We ran DFT (PBEsol) on CePd2Si2 in #139 and found that its volume is 17.1 Å³/atom. We ran r2SCAN meta-GGA on a neutral Te antisite on the Ag site (TeAg) in AgAlSiTe4 in #82 (35-atom cell) and found that its mean outward shift of the defect site's first shell of neighbours is 0.248 Å and its largest shift of a host atom is 0.555 Å.